Computed values

HSE06 run on zircon-type hafnium orthosilicate, interstitial titanium (Tiᵢ) finished: distance from the Ti atom to its nearest neighbour, O (charge +4) = 1.73 Å, distance from the Ti atom to its nearest neighbour, O (charge +3) = 1.96 Å, distance from the Ti atom to its nearest neighbour, O (charge +2) = 2.03 Å, distance from the Ti atom to its nearest neighbour, O (charge +1) = 2.07 Å, distance from the Ti atom to its nearest neighbour, O (charge -1) = 1.91 Å, distance from the Ti atom to its nearest neighbour, O (charge -2) = 2.01 Å